ordered Mg1.5Zn0.25Cd0.25RhSi (Cm, no. 8) / r2SCAN / mean distance from the Rh site to its 3 nearest neighbours 2.397 Å